SnGe2SiS8 (P-4, no. 81) / DFT (PBEsol) / calculated band gap 2.29 eV
PdNb2Te6, substitutional molybdenum impurity at the niobium site in a sheet, 1-in-6 replacement / rev-vdW-DF2 (remark: doubtful: it includes the strain energy of another functional's geometry) / substitution energy 1.10 eV